Simulation summary

With PBEsol+D3(BJ), we obtain for a (11-20) slab of rhombohedral Al2NP (#160) (d_slab = 5.2 Å) (remark: doubtful: it includes the strain energy of another functional's geometry) a surface formation energy of 1.21 J/m2.
Calculations on the (100) surface of GeSiO4 (Cmmm) (9.1 Å film) with PET-OMat-S (machine-learned potential) yield a surface formation energy of 1.12 J/m2.
Calculations on a (110) slab of tetragonal HfW2CrN2 (#99) (d_slab = 4.3 Å) with PBEsol (remark: doubtful: it includes the strain energy of another functional's geometry) yield a surface formation energy of 2.38 J/m2.
Calculations on the (110) surface of zinc-blende GaP (F-43m) (7.8 Å film) with PET-OMat-S (machine-learned potential) yield a surface formation energy of 0.74 J/m2. In the lab, it shows a surface energy of 1.9 J/m² (zinc-blende, (110) face).
Calculations on a (001) slab of cubic YP (#225) (d_slab = 22.4 Å) with PBE (remark: doubtful: it includes the strain energy of another functional's geometry) yield a surface formation energy of 0.73 J/m2.
Calculations on a (001) slab of rock-salt HfN (#225) (d_slab = 11.2 Å) with PET-MAD-S 1.6 (machine-learned potential) yield a surface formation energy of 1.44 J/m2.
Calculations on a (100) slab of tetragonal LaCuOSe (#129) (d_slab = 8.1 Å) with PBEsol (remark: doubtful: it includes the strain energy of another functional's geometry) yield a surface formation energy of 0.76 J/m2.
Calculations on the (111) surface of Ti (Fm-3m) (14.2 Å film) with PBE yield a surface formation energy of 1.84 J/m2. As measured, Ti (phase not stated) has a mean surface energy of 1.69 J/m² (at the melting point).
With PBEsol, we obtain for a (11-20) slab of trigonal In2NP (#156) (d_slab = 7.6 Å) a surface formation energy of 0.48 J/m2.
Calculations on a (11-20) slab of rhombohedral ordered In0.5Al0.5P0.5As0.5 (#160) (d_slab = 10.1 Å) with LDA yield a surface formation energy of 0.74 J/m2.
Calculations on a (11-20) slab of rhombohedral InGaMgO4 (#160) (d_slab = 8.5 Å) with MACE-MPA-0 (machine-learned potential) yield a surface formation energy of 1.08 J/m2.
Calculations on a (11-20) slab of trigonal ordered In0.5Ga0.5Sb (#156) (d_slab = 6.8 Å) with vdW-DF-cx (remark: doubtful: it includes the strain energy of another functional's geometry) yield a surface formation energy of 0.49 J/m2.